Computed values

With r²SCAN+rVV10, we obtain for trigonal HgS$_{2}$O$_{6}$F$_{2}$ (space group P-3) an occupation n_5d per Hg atom of 9.9, an occupied Hg 5d band center relative to the valence band maximum of -4.24 eV, an occupation n_3p per S atom of 1.3, an occupied S 3p band center relative to the valence band maximum of -6.38 eV, an occupation n_2p per O atom of 4.9 and an occupied O 2p band center relative to the valence band maximum of -3.11 eV.

With r²SCAN, we obtain for orthorhombic Pd$_{3}$Pt$_{3}$Sn$_{2}$ (space group Pmmm) an occupation n_4d per Pd atom of 9.3, an E$_{F}$-referenced center of mass of the occupied Pd 4d partial DOS of -2.95 eV, an occupation n_5d per Pt atom of 9.1, an E$_{F}$-referenced center of mass of the occupied Pt 5d partial DOS of -3.18 eV, an occupation n_5s per Sn atom of 1.4 and an E$_{F}$-referenced center of mass of the occupied Sn 5s partial DOS of -7.82 eV.

Calculations on Ba2AuTeSe5 (space group Cmc21) with r²SCAN+rVV10 yield an occupation n_5p per Te atom of 3.2, an occupation n_4p per Se atom of 4.8 and an E$_{F}$-referenced center of mass of the occupied Se 4p partial DOS of -2.37 eV.

Calculations on monoclinic Ca$_{2}$MgPt$_{2}$In$_{3}$ (space group Cm) with r²SCAN yield an occupation n_5d per Pt atom of 9.2, an E$_{F}$-referenced center of mass of the occupied Pt 5d partial DOS of -3.29 eV, an occupation n_5s per In atom of 1.3, an E$_{F}$-referenced center of mass of the occupied In 5s partial DOS of -5.71 eV, an occupation n_5p per In atom of 2.6 and an E$_{F}$-referenced center of mass of the occupied In 5p partial DOS of -2.72 eV.

With r²SCAN+rVV10, we obtain for triclinic C$_{16}$H$_{11}$BrN$_{2}$O$_{3}$ (space group P-1) an occupation n_2p per C atom of 2.7, an occupied C 2p band center relative to the valence band maximum of -5.04 eV, an occupation n_1s per H atom of 0.7, an occupied H 1s band center relative to the valence band maximum of -5.77 eV, an occupation n_2p per O atom of 4.3 and an occupied O 2p band center relative to the valence band maximum of -4.37 eV.

With r²SCAN+rVV10, we obtain for monoclinic La$_{4}$RhTe$_{3}$ (space group P2/c) an occupation n_5s per Te atom of 1.6, an E$_{F}$-referenced center of mass of the occupied Te 5s partial DOS of -11.84 eV, an occupation n_5p per Te atom of 4.4 and an E$_{F}$-referenced center of mass of the occupied Te 5p partial DOS of -3.58 eV.

With r²SCAN+rVV10, we obtain for tetragonal Cd$_{2}$SnSiAs$_{4}$ (space group I-4) an occupation n_4d per Cd atom of 10, an occupied Cd 4d band center relative to the valence band maximum of -8.46 eV, an occupation n_5s per Sn atom of 1.3, an occupied Sn 5s band center relative to the valence band maximum of -7.97 eV, an occupation n_5p per Sn atom of 2.2 and an occupation n_3p per Si atom of 2.4.

With r²SCAN, we obtain for hexagonal Hf$_{2}$BiAs (space group P6$_{3}$/mmc) an occupation n_5d per Hf atom of 3.2, an E$_{F}$-referenced center of mass of the occupied Hf 5d partial DOS of -2.88 eV, an occupation n_6s per Bi atom of 1.6, an E$_{F}$-referenced center of mass of the occupied Bi 6s partial DOS of -11.48 eV, an occupation n_6p per Bi atom of 3.6 and an E$_{F}$-referenced center of mass of the occupied Bi 6p partial DOS of -3.09 eV.

Calculations on hexagonal Sc$_{6}$PdSb$_{2}$ (space group P-62m) with r²SCAN yield an occupation n_3d per Sc atom of 1.9, an E$_{F}$-referenced center of mass of the occupied Sc 3d partial DOS of -1.68 eV, an occupation n_4d per Pd atom of 9.2, an E$_{F}$-referenced center of mass of the occupied Pd 4d partial DOS of -3.85 eV, an occupation n_5s per Sb atom of 1.6 and an E$_{F}$-referenced center of mass of the occupied Sb 5s partial DOS of -10.18 eV.

Calculations on orthorhombic Ni$_{2}$B (space group Fddd) with r²SCAN yield an occupation n_3d per Ni atom of 8.8, an E$_{F}$-referenced center of mass of the occupied Ni 3d partial DOS of -2.33 eV, an occupation n_2p per B atom of 2.7 and an E$_{F}$-referenced center of mass of the occupied B 2p partial DOS of -5.50 eV.

With r²SCAN, we obtain for orthorhombic La$_{3}$Ni$_{2}$Sn$_{3}$ (space group Cmcm) an occupation n_5d per La atom of 2.2, an E$_{F}$-referenced center of mass of the occupied La 5d partial DOS of -1.98 eV, an occupation n_4f per La atom of 0.2, an E$_{F}$-referenced center of mass of the occupied La 4f partial DOS of -1.30 eV, an occupation n_3d per Ni atom of 8.9 and an E$_{F}$-referenced center of mass of the occupied Ni 3d partial DOS of -1.50 eV.

Calculations on orthorhombic Ti$_{2}$AlSi$_{3}$ (space group Amm2) with r²SCAN yield an occupation n_3d per Ti atom of 3.2, an E$_{F}$-referenced center of mass of the occupied Ti 3d partial DOS of -2.05 eV, an occupation n_3p per Al atom of 2.1, an E$_{F}$-referenced center of mass of the occupied Al 3p partial DOS of -4.51 eV, an occupation n_3p per Si atom of 2.9 and an E$_{F}$-referenced center of mass of the occupied Si 3p partial DOS of -3.92 eV.